- cadmium manganese tin oxide Cd2MnSnO6 (space group R3): r²SCAN, with HSE06's ε∞ highest zone-centre phonon wavenumber with the longitudinal-optical (LO) correction 660 1/cm, static birefringence Δn(0) 0.173